First-principles data

According to RPBE on rescaled r²SCAN geometries, a free-standing 0.92 nm thick (010) film of dinickel silicide (space group Pnma) (number of atomic layers N = 5) (remark: not checked against measurements) has an E − E_bulk per atom at 0 K of 0.263 eV atom⁻¹ and a surface excess energy based on nominal area at 0 K of 1.76 J m-2.